Calculations on substitutional Cl on the C site next to substitutional vanadium on the Si site in 4H-silicon carbide [P6_3mc] (C(h) and Si(h) sites, total moment 2 μB at q = 0 and 3 μB at q = -1, metastable geometry at q = 0) with HISS (remark: the spin is unsure; depends on the cell's size; such barriers missed their lab check, and real ones can be far lower) yield a Marcus electron-capture barrier, q = 0 of 0.00 eV.